{"formula": "C30H48O", "sg": "P1, No. 1", "xc": "DFT-HSE06", "calculated minimum direct band gap [eV]": 5.20, "calculated band gap including spin-orbit coupling [eV]": 5.06}
{"formula": "Br2CdCl2Rb2", "sg": "I4/mmm, No. 139", "xc": "r2SCAN+rVV10", "calculated minimum direct band gap [eV]": 3.62}